Simulation summary

- LiSc (C2/m): optB86b-vdW (remark: doubtful: it includes the strain energy of another functional's geometry) energy of mixing from Sc and Li in the P63/mmc structure 219.6 meV/atom